Simulation summary

compound  method  remark  reaction energy at infinite separation of the adsorbed species [eV]
step in which adsorbed CH3CH2OH and adsorbed F react to give adsorbed CH3CH2O and adsorbed HF on Ru(0001)  optB88-vdW//rev-vdW-DF2  not checked against measurements  0.08